DFT results

crystal & case & functional & remark & Cu 2p3/2 binding energy (referenced to the Fermi level, calibrated to one measured line) [eV] & Cu 2p3/2 binding energy shift relative to the substrate peak [eV] & initial-state component of the Cu 2p3/2 binding energy shift with respect to the substrate line [eV] & final-state term of ΔEB(Cu 2p3/2) relative to the substrate peak [eV] \\
\hline
bare Cu(111) & surface Cu atom (bonded to 9 Cu, and to Si of the adsorbate; level with the adsorbate-free surface's top heavy atom) beside reacted SiH2Br2 (split into BrH2Si (on Cu) and Br (on Cu)), coverage 1.14 per nm² & r2SCAN ΔSCF on r2SCAN+rVV10 geometries & its lab check passed, but had no case like this; other products may be lower & 933.07 & 0.27 & 0.34 & -0.07 \\